When interstitial oxygen in a monoclinic HfO₂(010) stack between TiN(001) electrodes (inside the monoclinic HfO₂ film, 6.4 Å off the outer plane of electrode atoms at interface no. 1, 9.4×10¹³ defects per square centimeter) is calculated with HSE06 (remark: one site in one model; the defect moves or rebonds away from this site; includes another atom's leaving its site), the defect charge state q at the Fermi level of the electrode is -2 e, the defect-to-electrode electron transfer (Bader charge analysis) is -0.99, the distance from the O atom to its nearest bonded neighbour, Hf is 1.98 Å and the net Bader charge of the O atom is -1.35 e.